Calculated properties

| Crystal | Case | Method | Remark | Binding energy E<sub>b</sub> of the hafnium 4f7/2 level with respect to the vacuum level of the surface without adsorbates (calibrated to one measured line) [eV] |
|---|---|---|---|---|
| hydroxylated (-111) face of monoclinic-phase HfO<sub>2</sub> bearing 2.3 terminal and 2.3 bridging OH groups per square nanometer | surface Hf atom (bonded to 6 O and H; 1.7 Å below the adsorbate-free surface's top heavy atom; one of 2 alike) beside intact adsorbed SiH2(NMe2)2, θ = 0.76 nm⁻² | HSE06 ΔSCF on r²SCAN+rVV10 geometries | its lab check passed, but had no case like this; its calibration, in a metal, may not carry over; a bond of the surface opens; less sure for a transition metal in a compound | 21.30 |